Calculations on RbMoBr6 in No. 15 with r²SCAN+U+rVV10 (remark: may be too low, without LO-TO splitting) yield an ω_max of 262 1/cm.